Formula  Space group  Case  Functional  Remark  Result
TaNbCrRu  P4mm  -  DFT (PBEsol)  -  Debye temperature ΘD from the average sound velocity 383.6 K
PdAu2In  P4/mmm  -  vdW-DF-C09  -  volume per atom 17.4 Å3/atom
Sr₂CuZn  R3m  +3.6% uniaxial strain along [11-20], other dimensions held  DFT (r2SCAN)  -  density of states within about 0.2 eV of the Fermi energy 0.682 states/eV per atom; Fermi velocity averaged over the Fermi surface 5.164 10⁵ m/s; E_strain 5.116 meV atom⁻¹; uniaxial stress (tension positive) 1.364 GPa
Zr₆WPt  I4/mmm  -1.6% uniaxial strain along [110]  DFT (PBEsol)  without LO-TO splitting  maximum zone-center phonon frequency (no LO-TO splitting) 200 cm⁻¹
Y4AgAl3  I4/mmm  -  r²SCAN+D3(BJ)-ATM  -  E_f -0.43 eV atom⁻¹
WAlO₄  Cmmm  +3.6% biaxial strain in the (010) plane  DFT (r2SCAN)  -  lowest optical-branch frequency at the BZ center (negative for an imaginary mode) -78.99 cm⁻¹
ordered AlP₀.₅Sb₀.₅  P3m1  -3% uniaxial strain along [11-20]  DFT (r2SCAN)  -  volume per atom 24.3 Å3/atom
ordered Ba₀.₅Sr₀.₅Ag₂S₂  C2/m  -  PET-OMAD-S (machine-learned potential)  -  E_f -0.90 eV atom⁻¹
TiVP  Pmmn  -  rVV10  doubtful: it includes the strain energy of another functional's geometry  E_f -0.93 eV atom⁻¹
BeHgGe₂P₄  I4̄  -  MACE-MPA-0 (machine-learned potential)  -  volume per atom 20.1 Å3/atom
ordered MoSSe₀.₅Te₀.₅  P1  -  HSE06+D3(BJ)  -  calculated bandgap 1.11 eV
BiSbO₃  Pna2₁  +3% uniaxial strain along [100], other dimensions held  SevenNet-0 (machine-learned potential)  -  E_strain 2.294 meV atom⁻¹; uniaxial stress (tension positive) 1.309 GPa